formula, space group, system, theory, remark, result
amorphous In-Ga oxide (In:Ga = 1:2), -, "Ga atom (bonded to 4 O; 2.91 Å from the defect) at an O vacancy holding one H (charge -1; as H on metal; the missing O was bonded to 3 Ga; nearest metals Ga at 1.9 Å, Ga at 2.2 Å, Ga at 2.5 Å, Ga at 2.5 Å and Ga at 2.9 Å)", DFT (r2SCAN), "such values missed their lab check; a learned potential made the glass; metals trap two of the electrons, and in HSE06 such forms are almost never as stable as charge +1; includes a lasting rearrangement of the glass", ⁷¹Ga QCC (C_Q) -19.6 MHz; electric-field-gradient (EFG) asymmetry η 0.83
outward hopping of F atoms at the CoAl(110) surface with Al/Co termination, -, "4.4 at./nm² of adsorbed F (3 per simulation cell), weakest-bound atom migrating from the deeper (2.15–4.3 Å) to the shallower (≤ 2.15 Å) subsurface region, most stable site in each, others as surface spectators", BEEF-vdW on rescaled rev-vdW-DF2 geometries, "not checked against measurements; metastable, as a structure with a displaced host atom lies over 1 eV lower; a lower route may have been missed; the saddle leads to a state with a displaced host atom; not the effective barrier, as the route passes a lower minimum that would trap the atom", "transition-state energy relative to the initial state, excluding zero-point energy -0.02 eV"
Ta, Im-3m, "nickel atoms randomly occupying tantalum lattice sites, c = 12.0/100 per lattice site", r²SCAN on PBEsol geometries, -, approximate Ta share of the projected DOS at the Fermi level 89 %; approximate Ni share of the projected DOS at the Fermi level 11 %
exchange equilibrium [SiO2(OH)2]^2- + C9H7NO <=> [SiO2(C9H6NO)(OH)]^2- + H2O in aqueous medium, -, "ligand, in any protonation state: 8-hydroxyquinolinate", r²SCAN-D4/SMD//B3LYP-D4 with 12 explicit outer waters, "not checked against measurements, and ωB97M-V/SMD's mean absolute error on binding constants is 2.5 log units", base-10 logarithm of the equilibrium constant at 25 °C 1.1
reaction IrO(Cp)* → Ir(Cp)* + O* on Ir(211), -, -, harmonic transition-state theory on optB88-vdW//rev-vdW-DF2, "the same calculation in rev-vdW-DF2 missed its lab check on barriers; an adsorbate's ring lies on the surface, and has nearly left its metal", log10 of the forward rate constant in s⁻¹ at 200 °C 9.3; log10 of the forward rate constant in s⁻¹ at 300 °C 9.9; log10 of the forward rate constant in s⁻¹ at 400 °C 10.3
vapor-phase ligand redistribution NbBr5 + Al(N(CH3)2)3 → Nb(N(CH3)2)Br4 + Al(N(CH3)2)2Br, -, -, ωB97X-D3(BJ), -, entropy of reaction at 298 K and 1 bar 31.0 J/(mol K); change in zero-point energy on reaction 1.3 kJ mol⁻¹
cubic Sc2O3, -, "V_Sc center, at the Sc site with 6 O neighbors (average distance 2.12 Å), spin moment 0 μB in the -1 charge state and 1 μB in the -2 charge state, with the -2 charge state in a metastable structure", DFT (r2SCAN), one charge is never the lowest (negative U); one vibration describes it poorly; such values missed their lab check, "effective harmonic phonon energy of the q = -1 potential energy curve in the -1/-2 configuration coordinate diagram 101 meV; HR factor, q = -2, starting at the q = -1 geometry 88; effective harmonic phonon energy of the q = -2 potential energy curve in the -1/-2 configuration coordinate diagram 41 meV"
am-In2O3, -, "In atom (with a share of the trapped electrons; neighbours O at 2.12, 2.13, 2.19 and 2.38 Å; nearest metal In at 2.77 Å; 4.03 Å from the defect) at interstitial H (charge -1; as a hydroxyl; nearest metals In at 2.7 Å, In at 2.8 Å, In at 2.9 Å, In at 3.2 Å and In at 3.7 Å)", HSE06 on r²SCAN geometries, "such values missed their lab check, which had only other elements; a learned potential made the glass; metals trap two of the electrons, and in HSE06 such forms are almost never as stable as charge +1", ¹¹⁵In NMR quadrupolar coupling parameter C_Q -322 MHz; electric-field-gradient (EFG) asymmetry η 0.20
adsorbate-free rutile-type TiO2(110), -, "ordered monolayer of the sulfonic acid C18H38O3S (R-SO3H → RSO3* + H*, R = octadecyl, H* on a surface anion), coverage 5.23 molecules nm⁻², 2 per surface cell", optB88-vdW on rev-vdW-DF2 geometries, "this kind of calculation missed its lab check; sensitive to the slab's thickness; such changes were mostly too negative; not every molecule is bonded to the surface; protons moved, so the layer isn't quite the equation's product", "work function shift relative to the uncoated surface, from the vacuum potential step in the absence of band bending -0.99 eV"
SiC, P6_3mc, "interstitial Na at the (5,3) triple Shockley stacking fault on the (0001) plane, 4H stacking, Zhdanov indices ordered towards the Si face, total charge +1 e", PBEsol on rescaled r²SCAN geometries (VASP), not checked against measurements; uncertain by about 0.01 eV from the potential step across the fault, "guest–fault segregation energy from the favourable side of the polar fault, lowest site near its centre, negative if bound 0.189 eV"
"hydroxylated monoclinic ZrO2(-111), with 2.3 terminal OH, 2.3 bridging OH and 2.3 H2O per nm²", -, "etch step HF(g) → F (on 1 Zr) + H (on 1 O) (HF splitting its H-F bond, starting over Zr and O), 1.33 nm² cell", HSE06-D3(BJ)//r²SCAN+rVV10, -, "theoretical energy gap Eg of the thin slab with its surface states prior to the reaction 5.58 eV; highest occupied level of the slab relative to the vacuum level before reaction -7.37 eV; lowest unoccupied level of the slab relative to the vacuum level before reaction -1.79 eV; theoretical band gap of the thin slab at the transition state, including surface states 5.56 eV; theoretical thin-slab energy gap with the products still on the surface, taking surface states into account 5.56 eV"
lone Au adatom at a square-microfaceted A step on Os(0001), -, -, transition-state theory on r²SCAN+rVV10, this method missed its lab check on barriers, k_edge per path for hopping along the step foot (T = 25 °C) 5700 s⁻¹; k_edge per path for hopping along the step foot (T = 100 °C) 320000 s⁻¹; k_edge per path for hopping along the step foot (T = 250 °C) 3.3e+07 s⁻¹; k_edge per path for hopping along the step foot (T = 400 °C) 4.2e+08 s⁻¹
amorphous indium gallium zinc oxide with an atomic ratio of In:Ga:Zn = 4:1:1, -, "O atom (bonded to 3 In and 1 Ga; 2.86 Å from the defect) at an O vacancy with one H 4.1 Å away (charge -1; as H on metal; the missing O was bonded to 3 In and 1 Ga; the metals nearest to the vacant site are In at 1.6 Å, In at 1.7 Å, In at 2.5 Å, In at 3.3 Å and In at 3.4 Å)", LAK on r²SCAN geometries, "such values missed their lab check; a learned potential made the glass; it may ionize in a larger cell; metals trap two of the electrons, and in HSE06 such forms are almost never as stable as charge +1", NQCC C_Q for ¹⁷O 2.13 MHz
diamond cubic Si, Fd-3m, "Bi on Si's site next to Te on Si's site, net spin 1 μB at charge +2 and 0 μB at charge +1", DD-r²SCAN, "one charge is never the lowest (negative U); it has rearranged away from the named sites; the pair isn't bound at some charges; such barriers missed their lab check, and real ones can be far lower", "ΔEb for hole capture, q = +1 (classical, from potential energy curves along the configuration coordinate) 0.08 eV; Marcus barrier height for hole trapping at the defect with charge +1 0.06 eV"
a bilayer of HfSSe (S-Hf-Se from the bottom) on ZrS2 in AbC AcB stacking, -, "sites lettered from the bottom, anions in capitals, strained to a common lattice", rev-vdW-DF2, not checked against measurements; sensitive to the choice of valence shells, vertical distance between the nearest atomic planes of adjacent layers 2.998 Å
gas-phase formation of Ga(OH)3 and C2H6 from Ga(C2H5)(OH)2 and H2O by protonolysis, -, -, transition-state theory with Eckart tunneling on CCSD(T)//ωB97X-D3(BJ), "the same calculation in ωB97M-V missed its lab check on rates; its basis overbinds saddles with such heavy atoms, so the barrier is probably too low", log₁₀ of the rate coefficient in cm³ molecule⁻¹ s⁻¹ at 100 °C in the high-pressure limit -23.4; log₁₀ of the rate coefficient in cm³ molecule⁻¹ s⁻¹ at 200 °C in the high-pressure limit -21.4; log₁₀ of the rate coefficient in cm³ molecule⁻¹ s⁻¹ at 300 °C in the high-pressure limit -20.0; log₁₀ of the rate coefficient in cm³ molecule⁻¹ s⁻¹ at 400 °C in the high-pressure limit -18.9
"HCl etching of the In-O bond of the In(OH)2(H2O)-OGa(OH)2(H2O) cluster (model of an In, Ga, Zn or Sn oxide, e.g. IGZO or ITO) in water", -, "with 3 extra waters treated explicitly, 1 mol L⁻¹ preassembled etchant, metal first coordinates the incoming group", LC-ωPBE-D3(BJ)/SMD//B3LYP-D4, "this method missed its lab check; the change with temperature is unreliable; the metal has fewer neighbors than in many solids, so may react far more easily than its film; the metal may hold too few waters; ωB97M-V's barriers on metals are below measured ones; forms with a further bridge, which can be much lower, were left out", "log₁₀(k_TST/s⁻¹) per bond (80 °C, [preassociated etchant] = 1 M) 7.7"
ZrSiO4, I4_1/amd, "P_Si center, tetragonal (D2d) defect with net charge +1", RPBE at r²SCAN's lattice, -, average distance between the defect P atom and 4 neighboring O atoms 1.551 Å
reaction Al(EtCp)(CH3)* → Al(EtCp)* + CH3* on Al-terminated Ni2Al3(10-11), -, -, optB88-vdW//rev-vdW-DF2, "the same calculation in rev-vdW-DF2 missed its lab check; an adsorbate's ring lies on the surface, and has nearly left its metal; the barrier may be too low, as DFT didn't follow the whole path", activation energy from the adsorbed reactant 0.40 eV
OSG (SiCOH) with one methyl group per three Si atoms (modeled as Si30C10O55H30), -, "reaction Si-CH3 + HBr → Si-Br + CH4 of one molecule with one Si-CH3 bond, attack at the Si of one SiO3C1 unit, 1.84 Å bond picked for low final-state energy, leaving C attached to 3 H and 1 Si at 111°, 111° and 111° to this bond", PBE0-D3(BJ) on r²SCAN+rVV10 geometries, not checked against measurements; the glass is a bond-switching model, E(pre-reaction complex) − E(empty glass) − E(free molecule) -0.48 eV
the reaction HCOOH* → CHOH* + O* on Rh(211) precovered with 1.7 (EtCp) per nm², -, 1.78 nm² cell, r²SCAN+rVV10//rev-vdW-DF2, the same calculation in rev-vdW-DF2 missed its lab check on clean surfaces' barriers; the slab's lower magnetic state isn't used; the clean surface's cell may differ in width, "transition-state energy relative to that on the clean surface, both referenced to the gas phase -0.06 eV"
bare AlN(10-10) slab, -, "etch step *AlCl + HCl(g) → *AlCl-Cl + H (on 1 N), where Cl is shared with Al (HCl splitting its H-Cl bond; once the site has reacted with 1 HCl), 0.93 nm² supercell", rev-vdW-DF2//r²SCAN+rVV10, not checked against measurements; a barrierless path may exist; a higher saddle may lie on the way; other bonds change too; the molecule first splits at other atoms; the product isn't quite the equation's; the saddle covers only a later part of the step; the saddle covers only part of the step, ΔE‡_rev 0.03 eV
MoF6 adsorbed on O-precovered Mo(110) with 10.7 O atoms per nm², -, 1.12 nm² surface supercell, rev-vdW-DF2, "this method missed its lab check on clean surfaces; the layer rearranges into a higher form than its reference, and a lower one may exist; an adsorbed state may be short-lived; the layer has a lower arrangement that the search missed", chemisorption or physisorption energy (negative if bound) -1.38 eV; coverage-induced change in adsorption energy from the clean surface (positive if weaker) 1.22 eV
rutile SnO2, P42/mnm, "Ga on Sn's site next to interstitial H, charge +1, spin 1/2, about C1 symmetry", r²SCAN on HSE06 geometries, -, total spin population on the Ga atoms -0.01 electrons; total spin population on the H atoms 0.00 electrons; total spin population on the O atoms 1.03 electrons; total spin population on the Sn atoms -0.02 electrons
the gas-phase oxidative addition Rh(hfac)(CO) + CH3OH → RhH(CH3O)(hfac)(CO), -, hfac: hexafluoroacetylacetonate, PW6B95-D3(BJ)//ωB97X-D3(BJ), the same calculation in ωB97M-V missed its lab check on activation energies, enthalpy barrier at 298 K with respect to the free reactants on the singlet potential energy surface 14.9 kJ mol⁻¹
amorphous indium gallium zinc oxide with an atomic ratio of In:Ga:Zn = 2:1:2, -, "O atom (bonded to 1 In and 3 Zn; 2.76 Å from the defect) at interstitial H (charge -1; as H on metal; nearest metals In at 1.8 Å, In at 2.0 Å, Zn at 2.4 Å, Zn at 2.7 Å and In at 3.2 Å)", DFT (r2SCAN), "not checked against measurements; a learned potential made the glass; usually not the lowest form at this charge; without the cell's charged background, about 0.2 eV higher per unit of positive charge; with the core hole its sign may differ", "O 1s binding energy shift without final-state effects, relative to the O average in the defect-free film -0.01 eV; initial-state O 1s core-level shift (CLS) from the same atom's binding energy in the pristine structure 0.07 eV"
monoclinic HfO2, P21/c, "Rh on Hf's site, charge +2, spin 3/2, about C1 symmetry, nucleus: O with 3 Hf at 2.16 to 2.21 Å, 2.85 Å from the atom with the most spin", hybrid DFT (HSE06), "a lower, rearranged state exists", ¹⁷O Fermi contact term -16.4 MHz; uniaxial hyperfine constant b of the oxygen-17 nucleus (A∥ = a + 2b) -40.0 MHz; ¹⁷O quadrupole coupling constant -12.8 MHz; EFG asymmetry (Vxx − Vyy)/Vzz 0.04; Voronoi spin population of the atom 0.776 electrons; atomic s spin population ρs (PAW sphere) 0.012 electrons
"vacant As site close to the coherent, pseudomorphic Al0.25Ga0.75As/GaAs(001) interface", -, "0.7 Å deep in GaAs, measured from interface 1, 4-fold coordinated by Ga", hybrid DFT (HSE06), one site in one model, total spin magnetization in charge state +1 0.00 μ_B; closest Ga–Ga distance across the vacancy at charge +1 2.95 Å
beryllium-doped SiGe (F-43m) with a dopant concentration of 7.3×10²⁰ atoms/cm³ (3.12% of the silicon replaced), -, "ordered-alloy model, periodic arrangement of neutral dopant atoms, cell size and shape as in the undoped r2SCAN bulk", DFT (r2SCAN), not checked against measurements, average relative lattice constant change expected on relaxing the supercell -0.187 %; dopant-induced linear strain normalized to dopant density -2.55 Å3; theoretical energy gap change attributable purely to doping-induced lattice strain -0.009 eV
one excess Ni atom in amorphous Si-rich silicon nitride (SiN) hydrogenated to 13 at.% H, -, "cell average, taking the minimum-energy configuration from each cell", HSE06 on r²SCAN geometries, not checked against measurements; the glass is a bond-switching model; charge or spin leaves the guest in some cells, ε(0/-) − Ev 2.42 eV
relaxed Si0.25Ge0.75(001) capped with SiO2, -, O atom (bonded to 2 Si at 1.61 Å with an angle of 135°; 3.5 Å from the defect's centre; 2.2 Å into the amorphous SiO2 from the interface) at a Ge dangling bond (backed by two Ge and one Si) with added F (charge 0; 0.2 Å into the amorphous SiO2 from the interface) in a stack, hybrid DFT (HSE06), one small model of the interface; the alloy is an ordered stand-in, O IAO charge (ground state) -0.91 e
Sc in place of one Ta atom 0.8 Å below the Si-terminated TaSi2(10-12) surface, -, -, RPBE on rescaled rev-vdW-DF2 geometries, the same calculation in rev-vdW-DF2 missed its lab check on pure metals, E_f(Sc_Ta) with respect to solid Sc and Ta -0.24 eV; energy of the impurity at this site relative to the same kind of site 4.2 Å deep (negative means more stable here) -0.76 eV